Calculated properties

Compound & Space group & System & Method & Median speed of heat-carrying phonons along the highest-κ direction [km s⁻¹] & Median phonon scattering time for heat-carrying modes in the direction of best heat conduction [ps] \\
\hline
SnI2O6F2 & P21 & at 300 K & r2SCAN+rVV10 & 1.8 & 8.6 \\